Computed values

[r2SCAN+U] V₄BaO₈ (C2/m): electron density of states mass = 6.5 m_e, effective density of conduction states at 300 K = 4.2e+20 per cm³, distance to the next conduction band of its spin = 0.15 eV, distance to the conduction bottom of the other spin = 0.72 eV, hole mass = 2.0 m_e, hole density of states mass = 2.0 m_e